{"compound": "Si(111) with one H on each top Si atom", "system": "etch step (*Si)SiBr3 + Br(g) → *Si• + SiBr4(g) (Br• breaking the last Si-Si back bond; once the site has reacted with 2 HBr), periodic surface cell, 1.15 nm² in area", "method": "transition-state theory on RPBE//r2SCAN+rVV10", "remark": "r2SCAN+rVV10 missed its lab check on barriers; semilocal DFT tends to lower or remove radicals' barriers; the path was followed in a higher electronic state; without the halogen atom's spin-orbit coupling", "log10(rate/s⁻¹) per free site, from the gas at 1 Torr and 25 °C": -3.5, "log10(rate/s⁻¹) per free site, from the gas at 1 Torr and 250 °C": -0.2, "log10(rate/s⁻¹) per free site, from the gas at 1 Torr and 600 °C": 1.6}
{"compound": "Ge(110), with one H on each top Ge atom", "system": "etch step (*Ge)(*GeH)2GeBr + HF(g) → (*Ge)(*GeH)GeBrF + *GeH2 (HF breaking the Ge-Ge chain bond), 1.36 nm² cell", "method": "transition-state theory on rev-vdW-DF2//r2SCAN+rVV10", "remark": "r2SCAN+rVV10 missed its lab check on barriers", "log10(r/s⁻¹) for barrier crossing per vacant site from the gas at 1 Torr and 25 °C": -29.3, "log10(r/s⁻¹) for barrier crossing per vacant site from the gas at 1 Torr and 250 °C": -15.4, "log10(r/s⁻¹) for barrier crossing per vacant site from the gas at 1 Torr and 600 °C": -7.8, "log10 of the rate constant in s⁻¹ for reaction from the adsorbed state at 25 °C": -24.1, "log10 of the rate constant in s⁻¹ for reaction from the adsorbed state at 250 °C": -8.6}
{"compound": "α-cristobalite SiO2(101) with 4.9 single silanols per nm²", "system": "reaction Ge-O-H* + GaMe3 → Ge-O-GaMe2* + CH4 (next cycle's ligand exchange; following O-H* + GeCl4 → O-GeCl3* + HCl and then O-GeCl3* + H2O → O-GeCl2(OH)* + HCl and then O-GeCl2(OH)* + H2O → O-GeCl(OH)2* + HCl and then O-GeCl(OH)2* + H2O → O-Ge(OH)3* + HCl; the grafted Ge is bonded to one O of the surface), 1.63 nm² cell", "method": "transition-state theory on HSE06-D3(BJ)//r2SCAN+rVV10 with a CCSD(T) cluster correction", "remark": "r2SCAN+rVV10 missed its lab check on barriers", "log10(r/s⁻¹) per free site from the gas at 1 Torr and 100 °C": -0.4, "log10(r/s⁻¹) per free site from the gas at 1 Torr and 200 °C": -0.3, "log10(r/s⁻¹) per free site from the gas at 1 Torr and 300 °C": -0.2, "log10(r/s⁻¹) per free site from the gas at 1 Torr and 400 °C": -0.2, "log10 of the rate constant (s⁻¹) for reaction from the adsorbed state at 100 °C": 1.5, "log10 of the rate constant (s⁻¹) for reaction from the adsorbed state at 200 °C": 3.9}